{"formula": "HfWNb₂O₈", "sg": "Cmm2, orthorhombic", "xc": "PBE", "average DOS within approximately ±0.4 eV of the Fermi level [states/eV per atom]": 0.424}
{"formula": "rhombohedral Sb", "sg": "R-3m", "case": "started as R-3m", "xc": "LDA", "remark": "doubtful", "average DOS within approximately ±0.4 eV of the Fermi level [states/eV per atom]": 0.204}
{"formula": "CuGe₂N₃", "sg": "Cmc2₁, orthorhombic", "case": "-0.8% biaxial strain in the (001) plane", "xc": "PBE", "average DOS within approximately ±0.4 eV of the Fermi level [states/eV per atom]": 0.043, "total energy per atom referenced to zero strain [meV atom⁻¹]": 1.812, "average in-plane stress (σ_xx + σ_yy)/2 (tensile > 0) [GPa]": -2.569}
{"formula": "La₂Ag₃Cu₃Al₄", "sg": "Amm2, orthorhombic", "xc": "LAK", "average DOS within approximately ±0.4 eV of the Fermi level [states/eV per atom]": 0.411}
{"formula": "TiTaNbRu₃", "sg": "Pmm2, orthorhombic", "case": "at 2 GPa", "xc": "PBEsol", "average DOS within approximately ±0.4 eV of the Fermi level [states/eV per atom]": 0.788}
{"formula": "Mo₁₀Ge₃Si₃", "sg": "Fmm2, orthorhombic", "xc": "revTPSS", "average DOS within approximately ±0.4 eV of the Fermi level [states/eV per atom]": 0.681}
{"formula": "Mo₃CrN₄", "sg": "C2/m, monoclinic", "case": "+0.5% uniaxial strain along [0001]", "xc": "PBEsol", "average DOS within approximately ±0.4 eV of the Fermi level [states/eV per atom]": 0.541, "maximum local spin moment [μB]": 0.951, "total energy per atom referenced to zero strain [meV atom⁻¹]": 0.437, "axial stress under uniaxial loading (tensile positive) [GPa]": 3.214}
{"formula": "ZrTi₃Si₄", "sg": "P2₁/m, monoclinic", "case": "+2.25% uniaxial strain along [010]", "xc": "PBE", "remark": "doubtful: the average over energy may be far from the value at the Fermi level itself, and can even change the other way", "average DOS within approximately ±0.4 eV of the Fermi level [states/eV per atom]": 0.402}
{"formula": "HfNbO4", "sg": "I41/amd", "xc": "PBE", "remark": "doubtful", "average DOS within approximately ±0.4 eV of the Fermi level [states/eV per atom]": 0.625}
{"formula": "TiTaNbCo9", "sg": "P4mm", "case": "+2.4% biaxial strain in the (001) plane, other dimensions held", "xc": "PBE", "average DOS within approximately ±0.4 eV of the Fermi level [states/eV per atom]": 1.193}
{"formula": "TiTa2NbAl12", "sg": "Pmmm", "case": "+2.25% shear strain between [010] and [001]", "xc": "LDA", "average DOS within approximately ±0.4 eV of the Fermi level [states/eV per atom]": 0.250}
{"formula": "Zr₄Al₂CN", "sg": "P-3m1, trigonal", "xc": "BLYP", "average DOS within approximately ±0.4 eV of the Fermi level [states/eV per atom]": 0.380}
{"formula": "W₄GaSe₈", "sg": "F-43m, cubic", "xc": "r²SCAN", "remark": "doubtful", "average DOS within approximately ±0.4 eV of the Fermi level [states/eV per atom]": 0.382}
{"formula": "BaMoP₂O₈", "sg": "P-3m1, trigonal", "xc": "PBEsol", "average DOS within approximately ±0.4 eV of the Fermi level [states/eV per atom]": 0.220, "spin polarization near the Fermi level [%]": 93.55, "shear modulus (VRH average) [GPa]": 41.62, "Hill-averaged Young's modulus [GPa]": 105.5, "elastic stiffness constant C11 [GPa]": 171.5, "elastic stiffness constant C12 [GPa]": 76.55}
{"formula": "Hf2WMo3N6", "sg": "P3m1", "case": "at 4.5 GPa", "xc": "r²SCAN", "average DOS within approximately ±0.4 eV of the Fermi level [states/eV per atom]": 0.379}
{"formula": "Sc₃Co₂Ge₃", "sg": "Cmcm, orthorhombic", "case": "-1% biaxial strain in the (001) plane", "xc": "LAK", "average DOS within approximately ±0.4 eV of the Fermi level [states/eV per atom]": 0.558}